DFT results

Crystal; Case; Functional; Remark; Electronic energy of the reactant complex relative to the separated reactants [kJ/mol]; Electronic energy of the first transition state relative to the separated reactants (Si-O forms) [kJ/mol]; Electronic energy of the intermediate relative to the separated reactants (adduct) [kJ/mol]; Electronic energy of the second transition state relative to the separated reactants (Si-Br breaks and H transfer) [kJ/mol]; Electronic energy of the product complex relative to the separated reactants [kJ/mol]
aqueous cleavage of the Si-Br bond of Si(SiH3)3-Br (a cluster model of silicon after a halogen's etch) by water (helped by NH4⁺); 3 further explicit waters, etchant at 1 mol/L, associative path; ωB97M-V/SMD//B3LYP-D4; this method missed its lab check; -33.2; -30.6; -47.7; -39.3; -53.2